tetragonal Mo₂N (dimolybdenum nitride) (I4₁/amd), Au diffusion via vacancies, on Mo's site, paired with a vacancy of Mo
functional: PBEsol on r²SCAN geometries
remark: not checked against measurements; the host's order may not be its lowest; the perfect host can distort, which makes this less sure; activation energies built on it missed their lab check
migration energy for three-dimensional diffusion: 3.25 eV
energy of the highest solute–vacancy exchange transition state above the lowest-energy solute–vacancy pair: 2.56 eV

amorphous InGaZnO₄ quenched at 270 K/ps, Ga atom (bonded to 4 O; 3.86 Å from the defect) at interstitial H (charge +1; as a hydroxyl; nearest metals Zn at 2.3 Å, Zn at 2.4 Å, Ga at 2.5 Å, Ga at 2.8 Å and In at 3.2 Å)
functional: r²SCAN
remark: such values missed their lab check; a learned potential made the glass
⁷¹Ga quadrupole coupling C_Q (eQV_zz/h): 11.4 MHz
asymmetry parameter η of the electric field gradient tensor: 0.89